Computed values

formula; symmetry; theory; formation energy [eV/atom]
Cs3PdIn2As3; P-62m; r2SCAN+rVV10; -0.51
Ge2As2Te5; P-3m1; r2SCAN+rVV10; -0.01